* Ni2BiLi3O6 (Fddd, #70): r2SCAN+U mass density 6.27 g/cm³, energy relative to competing phases -21 meV atom⁻¹